Simulation summary

tetragonal MgZnSe2 (space group P-42_1m) (superlattice, 2/2 stacking) was studied in HSE06, where its density ρ equals 3.978 g/cm³, its average nearest-neighbor distance equals 2.475 angstrom, its unit-cell parameter a equals 7.046 angstrom, its c equals 8.330 angstrom, its mean separation ⟨d⟩ between magnesium and its 4 closest neighbors equals 2.570 angstrom and its mean separation ⟨d⟩ between zinc and its 4 closest neighbors equals 2.478 angstrom.
monoclinic TaNbAsP (space group Cm) (superlattice, 1/1 stacking) was studied in r2SCAN, where its density ρ equals 9.467 g/cm³, its average nearest-neighbor distance equals 2.552 angstrom, its unit-cell parameter a equals 12.06 angstrom, its cell length b equals 3.387 angstrom, its c equals 6.793 angstrom and its angle β between the conventional lattice vectors a and c equals 106.2 degrees.
orthorhombic HfTi2AlN (space group Cmcm) was studied in r2SCAN, where its density ρ equals 7.098 g/cm³, its average nearest-neighbor distance equals 2.255 angstrom, its unit-cell parameter a equals 3.127 angstrom, its cell length b equals 10.78 angstrom, its c equals 8.753 angstrom and its mean separation ⟨d⟩ between titanium and its 2 closest neighbors equals 2.092 angstrom.
rhombohedral Hf3Nb3Sn2 (space group R-3) (superlattice, 2/2 stacking) was studied in r2SCAN, where its density ρ equals 10.84 g/cm³, its average nearest-neighbor distance equals 2.716 angstrom, its unit-cell parameter a equals 7.684 angstrom, its c equals 18.90 angstrom, its mean separation ⟨d⟩ between hafnium and its 14 closest neighbors equals 3.181 angstrom and its mean separation ⟨d⟩ between niobium and its 14 closest neighbors equals 3.146 angstrom.
Within r2SCAN, tetragonal NbVC2 (space group P4/mmm) (superlattice, 1/1 stacking) is found to have a density ρ of 6.817 g/cm³, an average nearest-neighbor distance of 2.164 angstrom, a unit-cell parameter a of 3.074 angstrom, a c of 4.328 angstrom, a mean separation ⟨d⟩ between niobium and its 6 closest neighbors of 2.170 angstrom and a mean separation ⟨d⟩ between vanadium and its 6 closest neighbors of 2.170 angstrom.
FeNiPd3Au (space group Pmma) (2 + 2 superlattice) was studied in PBEsol, where its density ρ equals 12.56 g/cm³, its average nearest-neighbor distance equals 2.617 angstrom, its unit-cell parameter a equals 11.47 angstrom, its cell length b equals 3.787 angstrom, its c equals 7.678 angstrom and its mean separation ⟨d⟩ between iron and its 12 closest neighbors equals 2.685 angstrom.
Within PBEsol, orthorhombic Pt2Pd2Fe3Co3 (space group Pmm2) (superlattice, 1/1 stacking) is found to have a density ρ of 12.41 g/cm³, an average nearest-neighbor distance of 2.503 angstrom, a unit-cell parameter a of 2.660 angstrom, a cell length b of 3.524 angstrom, a c of 13.52 angstrom and a mean separation ⟨d⟩ between cobalt and its 11 closest neighbors of 2.556 angstrom.
Within HSE06, monoclinic Sr3CaCuAgSb2 (space group Pm) (superlattice, 2/2 stacking) is found to have a density ρ of 4.982 g/cm³, an average nearest-neighbor distance of 3.350 angstrom, a unit-cell parameter a of 7.824 angstrom, a cell length b of 5.528 angstrom, a c of 11.06 angstrom and an angle β between the conventional lattice vectors a and c of 90.00 degrees.
rhombohedral Hf2Fe3As2 (space group R3m) was studied in HSE06, where its density ρ equals 11.45 g/cm³, its average nearest-neighbor distance equals 2.486 angstrom, its unit-cell parameter a equals 4.106 angstrom, its c equals 20.10 angstrom and its mean separation ⟨d⟩ between hafnium and its 11 closest neighbors equals 2.692 angstrom.
When SnSeS (CdI2 type (C6), P-3m1) is measured, a = 3.716 Å. Within HSE06+D3, SnSeS (space group P-3m1) (2 + 2 superlattice) is found to have a density ρ of 5.092 g/cm³, an average nearest-neighbor distance of 2.628 angstrom, a unit-cell parameter a of 3.730 angstrom, a c of 12.44 angstrom, a mean separation ⟨d⟩ between selenium and its 3 closest neighbors of 2.676 angstrom and a mean separation ⟨d⟩ between sulfur and its 3 closest neighbors of 2.579 angstrom.
Within r2SCAN, monoclinic TiNbW2C3 (space group Cm) (superlattice, 1/1 stacking) is found to have a density ρ of 11.13 g/cm³, an average nearest-neighbor distance of 2.112 angstrom, a unit-cell parameter a of 10.19 angstrom, a cell length b of 3.074 angstrom, a c of 5.291 angstrom and an angle β between the conventional lattice vectors a and c of 101.4 degrees.
Experimentally, Ti2GaN (P63/mmc) has a density of 5.73 g/cm³ (hexagonal, from lattice parameters) and a = 3.004 Å (hexagonal). hexagonal Ti2GaN (space group P6_3/mmc) was studied in r2SCAN, where its density ρ equals 5.761 g/cm³, its average nearest-neighbor distance equals 2.255 angstrom, its unit-cell parameter a equals 3.002 angstrom, its c equals 13.26 angstrom and its mean separation ⟨d⟩ between gallium and its 12 closest neighbors equals 2.885 angstrom.